Compound & Case & Theory & Remark & Ionization energy [eV] \\
\hline
MoSe$_2$ & two-dimensional crystal & DFT-LDA & - & 5.6 \\
HfPtS$_2$Te$_2$ & two-dimensional crystal & r2SCAN meta-GGA & doubtful & 4.6 \\
SnHfS$_2$Se$_2$ & two-dimensional crystal & r2SCAN meta-GGA & doubtful & 6.3 \\
InGaS2 & sheet & DFT (PBEsol) & doubtful & 6.3 \\